First-principles data

tetragonal RhPt3Zn4 in P4/mmm, #123 / SevenNet-0 (machine-learned potential) / second-order elastic constant C44 50.93 GPa / polycrystalline Poisson's ratio ν (Hill average) 0.448